First-principles data

IrCoSi$_{2}$ (P2$_{1}$), +2.4% [001] uniaxial strain
functional: DFT (PBEsol)
a-axis length: 4.523 Å
b lattice parameter: 4.557 Å
c: 4.689 Å
ρ: 10.56 g/cm³
⟨d$_{NN}$⟩: 2.362 Å
minimum first-shell distance around Ir: 2.383 Å

SiCO$_{4}$ (P2$_{1}$), ε$_{biax}$ = +1.6% in the (010) plane
functional: r2SCAN meta-GGA
a-axis length: 4.427 Å
b lattice parameter: 7.429 Å
c: 4.553 Å
ρ: 2.641 g/cm³
⟨d$_{NN}$⟩: 1.415 Å
minimum first-shell distance around C: 1.364 Å

RbKNiAs2 (Cmcm)
functional: DFT (PBE)
a-axis length: 6.667 Å
b lattice parameter: 15.00 Å
c: 5.796 Å

Ga3AlAsP2Sb (Pmm2)
functional: DFT (PBEsol)
a-axis length: 4.003 Å
b lattice parameter: 8.017 Å
c: 5.663 Å
ρ: 4.521 g/cm³
⟨d$_{NN}$⟩: 2.422 Å

NiFe (C2/m), +0.75% biaxial strain in the (100) plane
functional: DFT (PBE)
a-axis length: 8.299 Å
b lattice parameter: 2.542 Å
c: 4.422 Å
ρ: 8.290 g/cm³
⟨d$_{NN}$⟩: 2.459 Å
minimum first-shell distance around Fe: 2.459 Å
lab value: unstrained NiFe (tetrataenite, P4/mmm): density = 8.28 g/cm³

MgCr$_{2}$P$_{4}$O$_{14}$ (P-1)
functional: PBE+U
a-axis length: 4.810 Å
b lattice parameter: 6.930 Å
c: 7.779 Å

ordered Cs$_{0.25}$Rb$_{0.75}$Au (Im-3m)
functional: r2SCAN meta-GGA
a-axis length: 8.304 Å
ρ: 6.827 g/cm³
⟨d$_{NN}$⟩: 3.596 Å

ordered Sn$_{0.5}$Si$_{0.5}$O$_{2}$ (P2$_{1}$), -1.5% [001] uniaxial strain
functional: DFT (PBEsol)
a-axis length: 5.271 Å
b lattice parameter: 8.886 Å
c: 5.214 Å
ρ: 3.260 g/cm³
⟨d$_{NN}$⟩: 1.677 Å
minimum first-shell distance around O: 1.615 Å

FeCoPtNi (Pmmm)
functional: DFT (PBE)
a-axis length: 3.642 Å
b lattice parameter: 3.664 Å
c: 3.748 Å
ρ: 12.24 g/cm³
⟨d$_{NN}$⟩: 2.583 Å
minimum first-shell distance around Co: 2.583 Å

Mg$_{6}$ZnO$_{7}$ (R-3m), ε$_{biax}$ = -1.2% in the (0001) plane
functional: DFT (PBE)
a-axis length: 2.977 Å
c: 51.88 Å
ρ: 4.043 g/cm³
⟨d$_{NN}$⟩: 2.111 Å
minimum first-shell distance around Mg: 2.097 Å
largest Mg–ligand distance in the first coordination shell: 2.114 Å

rock-salt CaS (Fm-3m), +1.2% biaxial strain in the (111) plane
functional: DFT (PBE)
a-axis length: 5.740 Å
ρ: 2.534 g/cm³
⟨d$_{NN}$⟩: 2.870 Å
minimum first-shell distance around S: 2.870 Å
largest S–ligand distance in the first coordination shell: 2.870 Å
relative change in the (111) interplanar spacing: -0.818 %
lab value: unstrained CaS (oldhamite, Fm-3m): density = 2.59 g/cm³ (calculated from X-ray cell); unstrained CaS (rock salt, Fm-3m): a = 5.7 Å

ordered WSe$_{1.75}$Te$_{0.25}$ (P3m1), ε$_{biax}$ = +3% in the (0001) plane
functional: PBE+D3(BJ)
a-axis length: 3.406 Å
c: 25.53 Å
ρ: 9.166 g/cm³
⟨d$_{NN}$⟩: 2.573 Å
minimum first-shell distance around Te: 2.718 Å
largest Te–ligand distance in the first coordination shell: 2.718 Å